Computed values

VPd2Ag (P4/mmm), Pt substituting for Pd, 1 in 16
functional: DFT-PBEsol
substitution energy E_sub: -0.42 eV

δ-Pd2Al3 (P-3m1), W substituting for Pd, 1 in 18
functional: DFT-HSE06
substitution energy E_sub: 4.11 eV

BaRhPt2Ga4 (R-3m), Pd replacing Rh, 1 of 4 replaced
functional: PET-OMAD-S (machine-learned potential)
substitution energy E_sub: 0.12 eV

MgO2 (Pa-3), Ge substituting for Mg, 1 in 16
functional: rev-vdW-DF2
remark: doubtful: it includes the strain energy of another functional's geometry
substitution energy E_sub: 4.79 eV

NaAuI4O12 (P1), Si replacing I (site 2 of 4), 1 of 8 replaced
functional: DFT-HSE06
substitution energy E_sub: -4.92 eV

anti-ThCr2Si2-type La2BiO2, vanadium replacing La, 1 of 10 replaced
functional: mBEEF
remark: doubtful: it includes the strain energy of another functional's geometry
substitution energy E_sub: 4.27 eV

CuSiO3 (Pmma), Ca substituting for Cu, 1 in 8
functional: mBEEF
remark: not the ground state; doubtful: it includes the strain energy of another functional's geometry
substitution energy E_sub: -4.80 eV

Sn2Ge9Si (Cm), Sb replacing Sn (next to 4 Ge), 1 of 4 replaced
functional: r²SCAN+rVV10
substitution energy E_sub: 0.65 eV

Rh10GeAs4 (C2/m), Ag replacing Rh (site 4 of 5), 1 of 30 replaced
functional: DFT-PBEsol
substitution energy E_sub: 0.66 eV

Y5Cu4Ga (P4/mmm), Si substituting for Ga, 1 in 4
functional: MACE-MPA-0 (machine-learned potential)
substitution energy E_sub: 0.11 eV

La3ScZn4 (P4/mmm), Ti replacing Sc, 1 of 4 replaced
functional: TM
remark: doubtful: it includes the strain energy of another functional's geometry
substitution energy E_sub: 0.43 eV

AuCu I, Cr replacing Cu, 1 of 16 replaced
functional: r²SCAN+rVV10
substitution energy E_sub: 0.22 eV